Calculated properties

r2SCAN+U gives Zn2Mo3O8 (P63mc) a shear modulus of 75 GPa and a Young modulus of 200 GPa.
r²SCAN gives Tl2Sr2Pb2Mg3Ge4S16 (I-42d) (temperature: 300) a c-axis phonon thermal conductivity κ_ph at T = 300 K (Boltzmann transport equation, r²SCAN meta-GGA) of 0.36 W/m·K.
HSE06 with spin-orbit coupling predicts that Lu2Pt2BiSb (I-42d) has an energy gap E_g from HSE06 with spin-orbit interaction of 0.00 eV, an E_inv (HSE06, negative for inverted bands) of -0.49 eV and a HSE06 topologically non-trivial gap of 0.00 eV.
r2SCAN+rVV10 gives CaAlGeN3 (Cc) a ρ of 4.03 g/cc, an E_hull (compound itself excluded from the hull) of -9 meV atom⁻¹ and an energy of cohesion of 5.22 eV/atom.
r²SCAN gives the (111) NbWTc2 surface (Fm-3m) a surface energy γ of 2.95 J m-2.
r2SCAN+U predicts that Cu2Pt3O8 (C2/m) has an atomic volume of 11.4 Å^3/atom.
MPB, on r2SCAN with the gap of HSE06 predicts that LiLa2NbO6 (P21/c) has a min. wavelength for anomalous dispersion (negative β_2) in a waveguide of 586 nm.
r²SCAN predicts that ordered Sn0.75Ge0.25 (C2) has a net magnetization of 0.00 μ_B/atom.
r²SCAN gives Ag2Al7 (P-31m) a ρ of 4.59 g/cc, an E_hull (compound itself excluded from the hull) of 30 meV atom⁻¹, an energy of cohesion of 3.42 eV/atom and a density of states at the Fermi energy of 0.36 per eV per atom.
G0W0's levels and their symmetry (from r2SCAN, with HSE06's spin-orbit coupling) predicts that HgTe (P42/mnm) (start: r²SCAN) has a G₀W₀ margin of the topological class of 0.07 eV and an E_inv (G0W0, negative for inverted bands) of -0.44 eV.
Boltzmann equation in PET-MAD, on a structure that the potential relaxed and DFT didn't predicts that Li2BeSiS4 (P-42c) (temperature: 300) has a direction-averaged lattice thermal conductivity at 300 K from the phonon BTE with a machine-learning interatomic potential of 16.25 W/m·K, a lattice thermal conductivity (LTC) along the highest-LTC direction, MLFF-based BTE, 300 K of 16.28 W/m·K, a smallest principal value of the MLIP-based BTE lattice thermal conductivity tensor at 300 K of 16.23 W/m·K, a ratio of maximum to minimum directional lattice thermal conductivity at 300 K from the Boltzmann transport equation with a machine learning interatomic potential of 1.00, an orientation-averaged phonon thermal conductivity at 300 K excluding phonon-isotope scattering (BTE with MLIP force constants) of 16.50 W/m·K and an average phonon broadening relative to mode frequency at 300 K from the BTE with a machine-learning force field of 0.79 %.
r²SCAN gives Fe2Ga3N5 (I-4m2) a calculated VBM–CBM gap of 0.75 eV.
phonons alone in r2SCAN, at 300 K gives Rh2InP (Pmmn) (spin-orbit: if heavy) an intrinsic (phonon-limited) resistivity ρ at 300 K of 14.88 uOhm cm and a conduction-electron mean free path at 300 K calculated with r2SCAN plus any correction for spin-orbit interaction of 10.7 nm.
r²SCAN predicts that gallium (Fm-3m) (no spin) has a ρ of 6.47 g/cc, an energy of cohesion of 2.70 eV/atom and a density of states at the Fermi energy of 0.40 per eV per atom. In experiments on Ga (Cmce), the cohesive energy is 2.82 eV per atom (sublimation energy). In experiments on Ga (face-centred orthorhombic, Cmce), the density is 5.91 g/cm³ (293 K).
r²SCAN predicts that Ca3Ag4I10 (P-1) has an E_hull (compound itself excluded from the hull) of 26 meV atom⁻¹.
r2SCAN+U gives the (11-1) chromium niobate surface (P2/c) an ionisation energy of 6.38 eV.